Simulation summary

formula; symmetry; case; method; remark; result; experimental value
Cu2LaP2; I4/mmm, #139; -; HSEsol; -; lowest optical-branch frequency at the BZ center (negative for an imaginary mode) 91.01 cm-1; -
ScGaN2; P2/m; -; PET-OMAD-S (machine-learned potential); -; lowest optical-branch frequency at the BZ center (negative for an imaginary mode) 114.3 cm-1; -
Al2AuPt2Ru; P-4m2, #115; -; GGA-PBEsol; -; "lowest optical-branch frequency at the BZ center (negative for an imaginary mode) 84.02 cm-1; 300 K lattice-scattering resistivity in the basal plane 23.65 μΩ cm; c-axis electron-phonon resistivity at 300 K 86.36 μΩ cm; electron-phonon coupling constant λ 0.274; electron mean free path at 300 K 6.281 nm"; -
Cu2AgI4; P-42m, #111; (001)-plane biaxial strain: -2.4%; GGA-PBEsol; -; lowest optical-branch frequency at the BZ center (negative for an imaginary mode) 42.29 cm-1; -
SnAg5; P-62m, #189; (0001)-plane biaxial strain: +1%; HSE; -; lowest optical-branch frequency at the BZ center (negative for an imaginary mode) 64.93 cm-1; -
Fr2LuAgBr6; Fm-3m; -0.75% uniaxial strain along [110]; r²SCAN; -; "lowest optical-branch frequency at the BZ center (negative for an imaginary mode) 25.07 cm-1; relative permittivity ε_r (electronic contribution, averaged over directions) 3.441; long-wavelength refractive index n_∞ averaged over polarisation directions 1.855"; -
montroydite (HgO); Pnma, #62; +1.12% shear deformation between [100] and [001]; vdW-DF-cx; doubtful: it relaxed to a cell whose proportions differ from the given one's by over 8%; lowest optical-branch frequency at the BZ center (negative for an imaginary mode) 41.05 cm-1; -
PdFe; I41/amd, #141; (001)-plane biaxial strain: +1%; GGA-PBEsol; -; lowest optical-branch frequency at the BZ center (negative for an imaginary mode) 166.9 cm-1; -
C15b Ni4YMg; -; -; HSE; -; lowest optical-branch frequency at the BZ center (negative for an imaginary mode) 139.8 cm-1; -
PtHf2Se3Te3; Cm, #8; -3% strain applied along the [010] axis; r2SCAN+D3(BJ); -; lowest optical-branch frequency at the BZ center (negative for an imaginary mode) 41.12 cm-1; -
wolframite-type TaGaO4; P2/c, #13; (001)-plane biaxial strain: +2.4%; HSE; -; lowest optical-branch frequency at the BZ center (negative for an imaginary mode) 108.9 cm-1; -
BeO; P42/mnm, #136; (110)-plane biaxial strain: +4.5%; r²SCAN; -; "lowest optical-branch frequency at the BZ center (negative for an imaginary mode) 202.5 cm-1; relative permittivity ε_r (electronic contribution, averaged over directions) 2.907; long-wavelength refractive index n_∞ averaged over polarisation directions 1.705"; "unstrained BeO (hexagonal, P63mc): refractive index 1.719 (293 K); unstrained BeO (wurtzite, P63mc): electronic permittivity 3"